First-principles data

Within PBE, monoclinic Pd$_3$Rh$_3$SbBi$_5$ (Cm) (+2.4% strain along [010], no Poisson relaxation) is found to have a mean distance to the closest neighbouring atom of 2.789 angstrom, a shortest Rh–neighbor distance in the first coordination shell of 2.739 angstrom and a maximum distance from Rh to its first-shell neighbors of 2.951 angstrom.

Within PBEsol, rhombohedral TiHfCN (R3m) (+3% strain along [0001], no Poisson relaxation) is found to have a mean distance to the closest neighbouring atom of 2.208 angstrom, a shortest Hf–neighbor distance in the first coordination shell of 2.263 angstrom and a maximum distance from Hf to its first-shell neighbors of 2.264 angstrom.

Within r2SCAN, tetragonal SrCl$_2$ (P4$_2$/mnm) is found to have a mean distance to the closest neighbouring atom of 2.894 angstrom, a lattice parameter c of 4.480 angstrom and a minimum nearest-neighbour distance for Sr of 2.894 angstrom.

tetragonal SnO$_2$ (P4$_2$/nmc) (using the TiO$_2$ cell parameters) was studied in PBE, where its mean distance to the closest neighbouring atom equals 1.983 angstrom and its average of the 4 shortest interatomic distances from the Sn site equals 1.983 angstrom.

Ta2O5 (Pmmn) (-1.5% biaxial strain in the (100) plane, other dimensions held) was studied in PBE, where its mean distance to the closest neighbouring atom equals 1.930 angstrom, its shortest Ta–neighbor distance in the first coordination shell equals 1.893 angstrom and its maximum distance from Ta to its first-shell neighbors equals 2.191 angstrom.

trigonal ZrMoN$_2$ (P3m1) (strained +1.12% in shear between [0001] and [1$\bar{1}$00]) was studied in r2SCAN, where its mean distance to the closest neighbouring atom equals 2.221 angstrom, its shortest Mo–neighbor distance in the first coordination shell equals 2.193 angstrom and its maximum distance from Mo to its first-shell neighbors equals 2.219 angstrom.

Within PBEsol, orthorhombic Na$_2$Ge$_2$Se$_5$ (Cmcm) (-2.4% strain along [010], no Poisson relaxation) is found to have a mean distance to the closest neighbouring atom of 2.483 angstrom, a shortest Se–neighbor distance in the first coordination shell of 2.302 angstrom and a maximum distance from Se to its first-shell neighbors of 2.394 angstrom.

Within PBEsol, a 2D form of PdTaNbS$_6$ (in-plane strain: +2%, biaxial) is found to have a mean distance to the closest neighbouring atom of 2.404 angstrom, a z$_{max}$ − z$_{min}$ of the atomic positions of 3.580 angstrom, a shortest Nb–neighbor distance in the first coordination shell of 2.474 angstrom and a maximum distance from Nb to its first-shell neighbors of 2.607 angstrom.

Within PBEsol, monoclinic CdMnTe$_2$ (Cm) (+3.6% strain along [010], no Poisson relaxation) is found to have a mean distance to the closest neighbouring atom of 2.729 angstrom, a shortest Mn–neighbor distance in the first coordination shell of 2.699 angstrom and a maximum distance from Mn to its first-shell neighbors of 2.752 angstrom.

A 2D form of In$_6$TeS$_2$Se$_3$ (in-plane strain: +1.2%, biaxial) was studied in PBE, where its mean distance to the closest neighbouring atom equals 2.659 angstrom, its z$_{max}$ − z$_{min}$ of the atomic positions equals 5.581 angstrom, its shortest S–neighbor distance in the first coordination shell equals 2.578 angstrom and its maximum distance from S to its first-shell neighbors equals 2.578 angstrom.

Ta3B2Si (P-3m1) (+2.4% uniaxial strain along [0001], other dimensions held) was studied in LDA, where its mean distance to the closest neighbouring atom equals 2.316 angstrom, its shortest Ta–neighbor distance in the first coordination shell equals 2.227 angstrom and its maximum distance from Ta to its first-shell neighbors equals 2.300 angstrom.

orthorhombic ordered BaHf$_{0.25}$Zr$_{0.25}$Ti$_{0.5}$O$_3$ (Amm2) ((100)-plane biaxial strain: +2%, cell clamped out of plane) was studied in PBE, where its mean distance to the closest neighbouring atom equals 2.160 angstrom, its shortest Zr–neighbor distance in the first coordination shell equals 2.097 angstrom and its maximum distance from Zr to its first-shell neighbors equals 2.210 angstrom.